First-principles data

Crystal, Space group, Functional, Remark, Net magnetic moment [μB per atom]
Pr₂(CN₂)NBr, Cmmm, HSE06, 4f moments left out, 0.00
Li₉V₂₁O₄₀, I4̄, r2SCAN+U, -, 0.49
Lu2Te3, Fddd, r²SCAN, -, 0.00
LaAgBi₂, P4/nmm, r2SCAN+rVV10, -, 0.00